First-principles data

pyridine adsorbed on Pt(111), with a quarter layer of O in fcc hollows (2×2), coverage 0.94 per nm², intact by r²SCAN+rVV10 (remark: at best metastable, as a reacted form is lower in r2SCAN+rVV10) → shortest bond from adsorbate N to surface Pt 2.12 Å, maximum adsorption-induced C–N bond length change 0.012 Å